Simulation summary

| formula | symmetry | method | ΔE(VB1–VB2) [eV] |
|---|---|---|---|
| K$_{2}$Mo$_{2}$O$_{5}$(C$_{2}$O$_{4}$)$_{2}$·2H$_{2}$O | P2$_{1}$/c, monoclinic | r2SCAN+U+rVV10 | 0.00 |
| Ca2TiO4 | I4/mmm | DFT (r2SCAN) | 0.27 |
| KYP$_{2}$Se$_{6}$ | P2$_{1}$2$_{1}$2$_{1}$, orthorhombic | r2SCAN+rVV10 | 0.00 |
| BaYBO$_{4}$ | P2$_{1}$/m, monoclinic | DFT (r2SCAN) | 0.13 |
| ZnBeSe2 | Cm | DFT (r2SCAN) | 0.07 |
| RhF$_{3}$ (rhodium trifluoride) | C2/c, monoclinic | DFT (r2SCAN) | 0.08 |
| Ca$_{3}$Ti$_{2}$O$_{7}$ | Pbcn, orthorhombic | DFT (r2SCAN) | 0.00 |
| Ti$_{2}$Pt$_{2}$InBi | I-42d, tetragonal | DFT (r2SCAN) | 0.00 |
| C$_{6}$H$_{16}$Cl$_{2}$N$_{12}$O | Cmc2$_{1}$, orthorhombic | r2SCAN+rVV10 | 0.00 |
| KMgIrH6 | P312 | DFT (r2SCAN) | 0.00 |
| antifluorite lithium telluride | Fm-3m, cubic | DFT (r2SCAN) | 0.00 |
| Cs$_{4}$HgP$_{2}$S$_{8}$ | P-1, triclinic | r2SCAN+rVV10 | 0.03 |
| K$_{4}$AuBr$_{3}$ | Cmmm, orthorhombic | r2SCAN+rVV10 | 0.89 |
| C$_{3}$H$_{8}$NO$_{6}$PZn | P2$_{1}$/c, monoclinic | r2SCAN+rVV10 | 0.00 |
| RaPtO$_{3}$ | P6$_{3}$mc, hexagonal | DFT (r2SCAN) | 0.00 |
| CdScNpO$_{6}$ | P-31c, trigonal | DFT (r2SCAN) | 0.00 |